Relaxed structures from a DFT study of interstitial N at the 1/2⟨111⟩ 71° mixed dislocation in Ta (Im-3m)

They can include metastable forms and reference structures, such as a clean host or a free molecule. Learned potentials proposed many of the starting structures, and made any amorphous part.

The defect in the perfect supercell (NTa216), relaxed in PBEsol with the first 30 atoms held:
217
Lattice="21.4369 0 -0.9474 12.0583 20.8855 0 0 0 8.5265" pbc="T T T"
Ta 12.058 11.603 0
Ta 24.117 13.924 0
Ta 10.719 9.283 0.947
Ta 6.699 11.603 0.947
Ta 14.738 11.603 0.947
Ta 18.757 13.924 0.947
Ta 26.796 13.924 0.947
Ta 22.777 16.244 0.947
Ta 9.379 11.603 1.895
Ta 21.437 13.924 1.895
Ta 12.058 11.603 2.842
Ta 24.117 13.924 2.842
Ta 10.719 9.283 3.79
Ta 6.699 11.603 3.79
Ta 14.738 11.603 3.79
Ta 18.757 13.924 3.79
Ta 26.796 13.924 3.79
Ta 22.777 16.244 3.79
Ta 9.379 11.603 4.737
Ta 21.437 13.924 4.737
Ta 12.058 11.603 5.684
Ta 24.117 13.924 5.684
Ta 10.719 9.283 6.632
Ta 6.699 11.603 6.632
Ta 14.738 11.603 6.632
Ta 18.757 13.924 6.632
Ta 26.796 13.924 6.632
Ta 22.777 16.244 6.632
Ta 9.379 11.603 7.579
Ta 21.437 13.924 7.579
Ta 4.111 2.32 -0.014
Ta 12.051 2.321 0.005
Ta 8.049 4.652 -0.009
Ta 16.046 4.656 0.025
Ta 12.054 6.969 0.005
Ta 20.097 6.954 0.009
Ta 8.039 9.287 -0.003
Ta 16.078 9.289 0.004
Ta 24.111 9.278 -0.004
Ta 20.098 11.602 0.001
Ta 8.04 13.921 0.001
Ta 16.076 13.923 -0.001
Ta 20.098 16.24 -0.002
Ta 28.137 16.238 0.005
Ta 12.059 16.255 0
Ta 16.082 18.559 -0.016
Ta 24.113 18.558 0.004
Ta 32.153 18.571 0.011
Ta 20.108 20.874 -0.01
Ta 28.104 20.872 0.024
Ta 19.802 2.316 0.227
Ta 22.729 2.32 0.841
Ta 6.724 2.32 0.934
Ta 2.706 4.646 0.912
Ta 10.714 4.646 0.949
Ta 22.768 6.946 0.927
Ta 6.702 6.972 0.938
Ta 18.762 9.282 0.95
Ta 26.792 9.286 0.943
Ta 22.776 11.6 0.946
Ta 10.719 13.925 0.948
Ta 14.732 16.25 0.944
Ta 18.761 18.555 0.938
Ta 14.763 20.88 0.914
Ta 22.774 20.88 0.948
Ta 14.704 2.321 0.966
Ta 18.701 4.694 1.005
Ta 14.728 6.972 0.956
Ta 26.787 18.555 0.955
Ta 30.754 20.83 1.008
Ta 21.415 0.001 1.903
Ta 9.381 2.32 1.892
Ta 5.371 4.65 1.871
Ta 21.419 4.639 1.903
Ta 13.382 4.651 1.905
Ta 9.377 6.966 1.892
Ta 17.406 6.98 1.914
Ta 25.448 6.964 1.877
Ta 13.396 9.287 1.898
Ta 21.437 9.274 1.895
Ta 17.419 11.604 1.896
Ta 25.455 11.604 1.893
Ta 13.397 13.927 1.893
Ta 9.383 16.243 1.899
Ta 17.413 16.243 1.889
Ta 25.455 16.239 1.898
Ta 29.464 18.547 1.914
Ta 13.387 18.581 1.875
Ta 21.438 18.56 1.892
Ta 17.43 20.876 1.871
Ta 25.441 20.877 1.904
Ta 17.363 2.32 1.951
Ta 4.034 2.32 2.8
Ta 12.054 2.322 2.847
Ta 8.042 4.646 2.836
Ta 12.054 6.968 2.847
Ta 8.037 9.286 2.84
Ta 16.078 9.288 2.849
Ta 24.114 9.287 2.839
Ta 20.098 11.603 2.843
Ta 8.041 13.923 2.843
Ta 16.075 13.924 2.84
Ta 20.096 16.24 2.84
Ta 28.137 16.238 2.849
Ta 12.058 16.253 2.842
Ta 16.07 18.564 2.823
Ta 24.114 18.559 2.846
Ta 20.102 20.879 2.835
Ta 20.074 2.322 2.943
Ta 16.059 4.656 2.873
Ta 20.096 6.958 2.859
Ta 32.152 18.568 2.86
Ta 28.116 20.87 2.873
Ta 2.686 0.004 3.741
Ta 2.687 4.639 3.74
Ta 18.75 0.003 3.839
Ta 6.704 2.32 3.776
Ta 14.733 2.321 3.804
Ta 10.718 4.646 3.79
Ta 18.751 4.638 3.838
Ta 6.699 6.97 3.779
Ta 14.737 6.969 3.801
Ta 22.78 6.959 3.772
Ta 18.761 9.284 3.793
Ta 26.795 9.289 3.783
Ta 22.775 11.604 3.788
Ta 10.72 13.923 3.791
Ta 14.735 16.243 3.787
Ta 18.759 18.557 3.779
Ta 26.796 18.558 3.801
Ta 22.778 20.882 3.79
Ta 1.364 2.32 4.637
Ta 9.383 2.32 4.732
Ta 13.393 4.648 4.744
Ta 21.46 4.64 4.729
Ta 5.379 4.658 4.706
Ta 9.381 6.968 4.734
Ta 13.399 9.286 4.74
Ta 21.438 9.274 4.738
Ta 17.42 11.603 4.739
Ta 25.454 11.604 4.736
Ta 13.397 13.924 4.736
Ta 9.382 16.24 4.741
Ta 17.418 16.239 4.73
Ta 25.458 16.242 4.74
Ta 13.4 18.569 4.721
Ta 21.442 18.559 4.733
Ta 17.437 20.871 4.707
Ta 25.453 20.881 4.744
Ta 17.404 2.322 4.78
Ta 17.426 6.963 4.756
Ta 29.484 18.563 4.756
Ta 4.074 2.321 5.629
Ta 0.018 0.002 5.676
Ta 12.056 2.321 5.687
Ta 8.054 4.65 5.675
Ta 16.066 4.651 5.709
Ta 20.108 6.946 5.705
Ta 4.031 6.981 5.665
Ta 12.058 6.967 5.688
Ta 8.041 9.287 5.681
Ta 16.082 9.284 5.69
Ta 24.112 9.284 5.681
Ta 20.099 11.6 5.686
Ta 8.041 13.923 5.686
Ta 16.076 13.923 5.684
Ta 20.099 16.24 5.682
Ta 28.14 16.241 5.689
Ta 12.058 16.253 5.685
Ta 16.09 18.547 5.666
Ta 24.119 18.561 5.688
Ta 20.114 20.876 5.675
Ta 28.125 20.877 5.708
Ta 20.146 2.32 5.79
Ta 6.733 2.32 6.614
Ta 14.713 2.322 6.645
Ta 10.721 4.647 6.631
Ta 2.741 4.697 6.572
Ta 6.709 6.972 6.624
Ta 14.734 6.972 6.642
Ta 22.78 6.956 6.621
Ta 18.764 9.277 6.636
Ta 26.795 9.289 6.627
Ta 22.776 11.602 6.631
Ta 10.72 13.927 6.633
Ta 14.733 16.245 6.63
Ta 18.767 18.555 6.624
Ta 26.793 18.555 6.641
Ta 14.795 20.833 6.575
Ta 22.781 20.881 6.631
Ta 18.733 4.647 6.666
Ta 10.728 18.581 6.653
Ta 30.79 20.881 6.668
Ta 1.636 2.326 7.352
Ta 21.437 0.103 7.579
Ta 9.386 2.32 7.575
Ta 17.326 2.322 7.594
N 21.437 2.32 7.579
Ta 21.438 4.538 7.58
Ta 5.392 4.655 7.555
Ta 13.387 4.653 7.59
Ta 9.383 6.969 7.575
Ta 17.414 6.968 7.595
Ta 13.398 9.287 7.582
Ta 21.437 9.271 7.58
Ta 17.419 11.604 7.58
Ta 25.455 11.606 7.578
Ta 13.397 13.925 7.578
Ta 9.385 16.249 7.583
Ta 17.417 16.238 7.575
Ta 25.457 16.24 7.582
Ta 13.398 18.573 7.57
Ta 21.442 18.558 7.575
Ta 29.471 18.557 7.594
Ta 17.45 20.871 7.554
Ta 25.447 20.875 7.588
Ta 4.024 6.97 8.512
